| Formula | Symmetry | Case | Theory | Surface energy [J/m2] | measured |
|---|---|---|---|---|---|
| LiGdCl4 | I4_1/a, No. 88 | (1 0 1) surface plane, top layer Cl, then Li | r2SCAN | 0.26 | - |
| orthorhombic Cr2B | - | (0 1 0) surface plane, top layer Cr, then Cr2B2 | r2SCAN | 3.12 | - |
| ScCuAu | I4mm, No. 107 | (1 1 0) surface plane, top layer ScCuAu, then ScCuAu | r2SCAN | 1.27 | - |
| Ba2Sb2O2Se3 | C2/m, No. 12 | (3 1 -1) surface plane, top layer O, then Se | r2SCAN+rVV10 | 0.43 | - |
| CsMgH3 | R-3m, No. 166 | (10-14) surface plane, top layer a half-occupied layer of Mg2H2, then 2 H | r2SCAN | 0.31 | - |
| NiAs-type NiTe | P6_3/mmc, No. 194 | (0001) surface plane, top layer a half-occupied layer of Te, then Ni | r2SCAN | 0.50 | - |
| BaTl2 | P6_3/mmc, No. 194 | (0001) surface plane, top layer a half-occupied layer of Ba, then Tl | r2SCAN | 0.62 | - |
| EuCuOSe | P4/nmm, No. 129 | (1 0 2) surface plane, top layer CuO, then Se | r2SCAN | 0.56 | - |
| GeAs4S8 | F-43m, No. 216 | (1 0 0) surface plane, top layer As2S4, then Ge | r2SCAN | 0.13 | - |
| ZrGeSb | P4/nmm | (100) surface, ending in ZrGeSb over ZrGeSb | r2SCAN | 1.35 | - |
| ErPtBi | F-43m, No. 216 | (1 0 0) surface plane, top layer a half-occupied layer of Pt, then ErBi | r2SCAN | 1.15 | - |
| Zr4N3 | I4/mmm, No. 139 | (1 0 1) surface plane, top layer a half-occupied layer of Zr, then ZrN | r2SCAN | 2.25 | - |
| PrAu2In | Fm-3m, No. 225 | (1 1 0) surface plane, top layer PrAu2In, then PrAu2In | r2SCAN | 0.95 | - |
| Ti | Fmmm | (111) surface, ending in Ti over Ti | r2SCAN | 1.89 | Ti (phase not stated): mean surface energy = 1.7 J/m² (high temperature, printed temperature unit doubtful) |
| BiTe2Br4 | P-1, No. 2 | (0 1 -1) surface plane, top layer 2 Br, then TeBr2 | r2SCAN+rVV10 | 0.15 | - |
| Si7C | P-43m, No. 215 | (1 1 0) surface plane, top layer a half-occupied layer of Si, then Si | r2SCAN | 1.45 | - |
| Hf2Ti2N3 | C2/m, No. 12 | (0 0 1) surface plane, top layer Ti, then N | r2SCAN | 2.18 | - |
| rock-salt NaCl | Fm-3m, No. 225 | (1 0 0) surface plane, top layer NaCl, then NaCl | r2SCAN | 0.20 | surface energy = 0.3 J/m² (single crystal, (100) face, low temperature, cleavage) |
| BaCF | C2/m, No. 12 | (2 0 -1) surface plane, top layer F, then C | r2SCAN | 0.35 | - |
| CrN | Immm, No. 71 | (0 1 1) surface plane, top layer a half-occupied layer of N, then Cr | r2SCAN | 3.48 | - |
| Pd3Bi | Pmma, No. 51 | (0 1 0) surface plane, top layer a half-occupied layer of PdBi, then 2 Pd | r2SCAN | 1.22 | - |
| CuC2N3 | Cmcm | (110) surface, ending in N over 2 C | r2SCAN+rVV10 | 0.18 | - |
| Ti3Te | I-4, No. 82 | (1 0 0) surface plane, top layer Ti, then Te | r2SCAN | 1.49 | - |
| InAlN2 | I-42d | (110) surface, ending in N over InAl | r2SCAN | 1.99 | - |
| C9H9ClCuN5 | P-1 | (111) surface, ending in H over CHCl | r2SCAN+rVV10 | 0.15 | - |
| Sr2GaWO6 | P2_1/c, No. 14 | (1 0 0) surface plane, top layer a half-occupied layer of Ga, then O | r2SCAN+U | 0.69 | - |
| SrIr2O6 | P-31m, No. 162 | (10-11) surface plane, top layer 2 O, then Ir | r2SCAN | 0.88 | - |
| La6Si7Br3 | Pmmn, No. 59 | (0 0 1) surface plane, top layer Br, then 2 Br, 2 La and Si | r2SCAN | 0.61 | - |
| RbAu | Pm-3m | (211) surface, ending in RbAu over RbAu | r2SCAN | 0.23 | - |
| Bi2W2O9 | Pbcn | (010) surface, ending in 2 O over 4 O | r2SCAN | 0.82 | - |
| PtSe2 | R-3m, No. 166 | (0001) surface plane, top layer Se, then Pt | r2SCAN+rVV10 | 0.17 | - |
| BaP2O6 | P2_12_12_1, No. 19 | (0 1 1) surface plane, top layer BaO, then PO2 | r2SCAN | 0.66 | - |